{"formula": "zinc blende Zn0.67Mg0.33O with uncompensated vacancies on 2.08% of the O sites", "case": "stress-free, one quasi-random Zn32Mg16O47 cell", "xc": "r2SCAN+rVV10", "effective coordination number of Zn": 3.9, "average bond length of Zn [Å]": 1.971, "effective coordination number of Mg": 4.0, "average bond length of Mg [Å]": 1.958, "effective coordination number of O": 4.0, "average bond length of O [Å]": 1.966}
{"formula": "wurtzite-type ZnO", "case": "(0001) film at -1% biaxial strain", "xc": "r2SCAN+rVV10", "effective coordination number of Zn": 4.0, "average bond length of Zn [Å]": 1.960, "effective coordination number of O": 4.0, "average bond length of O [Å]": 1.960}
{"formula": "wurtzite ZnO doped with 50% Mg on the cation sites", "case": "(0001) film at +1% biaxial strain, one quasi-random Zn24Mg24O48 cell", "xc": "r2SCAN+rVV10", "effective coordination number of Zn": 4.0, "average bond length of Zn [Å]": 1.980, "effective coordination number of Mg": 4.0, "average bond length of Mg [Å]": 1.970, "effective coordination number of O": 4.0, "average bond length of O [Å]": 1.975}
{"formula": "ZnO:Sr (33.3 cat%), layered hexagonal structure with the layers fixed flat", "case": "stress-free, one quasi-random Zn32Sr16O48 cell", "xc": "r2SCAN+rVV10", "effective coordination number of Zn": 3.7, "average bond length of Zn [Å]": 1.998, "effective coordination number of Sr": 4.8, "average bond length of Sr [Å]": 2.404, "effective coordination number of O": 3.1, "average bond length of O [Å]": 2.045}
{"formula": "h-BN-like Zn0.67Mg0.33O with 2.08% Sn and 2.08% compensating vacancies on the cation sublattice, constrained to be planar", "case": "stress-free, one quasi-random Zn30Mg16SnO48 cell", "xc": "r2SCAN+rVV10", "effective coordination number of Zn": 4.5, "average bond length of Zn [Å]": 2.031, "effective coordination number of Mg": 4.7, "average bond length of Mg [Å]": 2.022, "effective coordination number of Sn": 5.0, "average bond length of Sn [Å]": 2.003}
{"formula": "zinc blende ZnO with uncompensated vacancies on 4.17% of the O sites", "case": "stress-free, Zn48O46 cell", "xc": "r2SCAN+rVV10", "effective coordination number of Zn": 3.8, "average bond length of Zn [Å]": 1.966, "effective coordination number of O": 4.0, "average bond length of O [Å]": 1.965}
{"formula": "wurtzite ZnO doped with 16.7% Mg on the cation sites", "case": "(0001) film at +1% biaxial strain, one quasi-random Zn40Mg8O48 cell", "xc": "r2SCAN+rVV10", "effective coordination number of Zn": 4.0, "average bond length of Zn [Å]": 1.975, "effective coordination number of Mg": 4.0, "average bond length of Mg [Å]": 1.967, "effective coordination number of O": 4.0, "average bond length of O [Å]": 1.974}
{"formula": "ZnO (wurtzite), Na content 4.17% and Ga content 4.17% of cation sites", "case": "stress-free, one quasi-random Zn44Na2Ga2O48 cell", "xc": "r2SCAN+rVV10", "effective coordination number of Zn": 4.0, "average bond length of Zn [Å]": 1.966, "effective coordination number of Na": 4.0, "average bond length of Na [Å]": 2.187, "effective coordination number of Ga": 4.0, "average bond length of Ga [Å]": 1.864}